First-principles data

Within r2SCAN+rVV10, fcc Rh(100) on a monoclinic TaTe2(20-1) substrate is found to have a work of separation of 2.03 J/m², a shortest distance across of 2.53 Å and a contact potential of 0.247 eV.